DFT (PBEsol) gives a neutral Zn-on-Te antisite in Zn4Se3Te (Amm2) (32-atom cell) (remark: doubtful: the moment doesn't fit the electron count, so bands are partly filled on this k-mesh) a theoretical widest gap near the Fermi level of 0.607 eV and a theoretical gap between filled and empty levels of 0.000 eV.

hybrid DFT (HSE06) predicts that neutral antisite In on the Ga sublattice in InGa2Al2N5 (Imm2) (30 atoms/cell) has a theoretical widest gap near the Fermi level of 2.958 eV and a theoretical gap between filled and empty levels of 2.958 eV.

N12 gives Sn2Pt2S5Se3 (P3m1) a theoretical widest gap near the Fermi level of 0.356 eV and a theoretical gap between filled and empty levels of 0.356 eV.

r2SCAN+D3(BJ)-ATM predicts that a neutral vacant O site (next to 2 Pt and 1 Sn) in a sheet of SnPtO4 (36 atoms/cell) has a theoretical widest gap near the Fermi level of 1.588 eV and a theoretical gap between filled and empty levels of 1.588 eV.